Q: What does r²SCAN give for TiSb on top of ZnO(000-1)?
A: The γ_int is -1.79 J/m2.

Task: estimate the r2SCAN+rVV10 with HSE06 band edges result for Pm-3m LaAlO3(110) on F-43m LiAlGe(110).
Answer: valence band offset ΔE_v (positive if lower in LiAlGe) -4.07 eV and conduction band offset ΔE_c (positive if lower in LiAlGe) 0.48 eV